With DFT (r2SCAN), we obtain for an O atom (bonded to 2 In and 1 Zn; 3.53 Å from the defect) at an O vacancy (charge 0; the missing O was bonded to 3 In and 1 Ga; nearest metals In at 1.7 Å, In at 2.2 Å, Ga at 2.2 Å, In at 2.3 Å and Ga at 3.5 Å) in amorphous InGaZnO4 (remark: such values missed their lab check; a learned potential made the glass; it may ionize in a larger cell) a quadrupole coupling C_Q of ¹⁷O of 4.85 MHz and a field-gradient asymmetry η of 0.48.